When Al4Ni15Hf (P4/mmm) is calculated with r2SCAN, the calculated band gap with spin-orbit coupling is 0.00 eV.
When HfPuRb2Te4 (P2/m) is calculated with r2SCAN+rVV10, the plasma frequency is 1.48 eV, the rms Fermi velocity is 2.46 ×10⁵ m/s, the resistivity times mean free path is 63.1 ×10⁻¹⁶ Ω m², the lowest plasma frequency is 0.12 eV, the highest plasma frequency is 1.98 eV and the resistivity times mean free path along best axis is 37.5 ×10⁻¹⁶ Ω m².